Computed values

Q: What does DFT (PBEsol) give for SiGe (space group R-3m) (-1.5% biaxial strain in the (0001) plane)?
A: The strain energy E_s is 6.006 meV/atom and the average in-plane normal stress (+ tensile, − compressive) is -3.086 GPa.